- amorphous InGaZnO4, O atom (bonded to 3 In and 1 Zn; 3.63 Å from the defect) at interstitial H (charge -1; as H on metal; nearest metals Zn at 1.6 Å, Ga at 1.9 Å, Zn at 2.7 Å, Zn at 3.0 Å and Zn at 3.6 Å): LAK on r²SCAN geometries (remark: such values missed their lab check; a learned potential made the glass; usually not the lowest form at this charge) ¹⁷O quadrupole coupling constant (C_Q) 1.87 MHz